Calculations on BaNb$_2$O$_6$ [Pmma] (+0.8% biaxial strain in the (010) plane) with DFT-r2SCAN yield a maximum first-shell bond length around barium of 2.902 Å and a strain component in the direction normal to (010) of -0.183 %.